Calculated properties

compound; space group; method; energy of mixing from In3P2As and In3P2Sb in the C2221 structure [meV/atom]
In6P4SbAs; C2; PBE+D3(BJ); 4.245